{"compound": "tetragonal SnK₂Cl₄I₂", "space_group": "No. 139", "method": "HSE06", "computed E_g (direct) [eV]": 2.451, "median photon energy of the optical transitions [eV]": 8.928}
{"compound": "Pd3IrGe4", "space_group": "C2/m", "method": "MACE-MPA-0 (machine-learned potential)", "remark": "without LO-TO splitting", "highest optical phonon frequency at Γ [cm^-1]": 216}
{"compound": "monoclinic Si₅Se₆", "space_group": "No. 12", "method": "MACE-MPA-0 (machine-learned potential)", "average volume per atom [A^3/atom]": 21}
{"compound": "orthorhombic In₂O₃", "space_group": "No. 36", "method": "PBEsol", "ΔH_f [eV atom⁻¹]": -1.3, "lab value": "In2O3 (Ia-3): formation enthalpy -1.93 eV/atom (298 K)"}